First-principles data

formula & space group & system & method & remark & result \\
\hline
TiHf$_{3}$O$_{8}$ & P$\bar{1}$ & (10$\bar{2}$) surface, 5 O termination above Hf$_{2}$O, from the bulk band edges & HSE06 hybrid DFT & - & CBM depth below vacuum 2.57 eV \\
GeSb & R-3m & - & r2SCAN+rVV10 & - & Ge–Ge nearest-neighbor distance 2.44 angstrom; minimum Ge–Sb interatomic distance 2.66 angstrom \\
wurtzite beryllia & P6$_{3}$mc & point defect V$_\text{O}$ & PBE0 & some electrons of v_O(-4) may be the host's own; v_O(-4) has rearranged away from the named sites; v_O(-4) may not be converged; the host may rearrange around v_O(-4) & (2-/4-) defect level above the top of the valence band 9.23 eV \\
Ga$_{2}$Co$_{3}$La & P6/mmm & (20$\bar{2}$1) surface, a half layer of Ga termination above 2 Co & r2SCAN meta-GGA & - & surface energy σ 1.38 J/m2 \\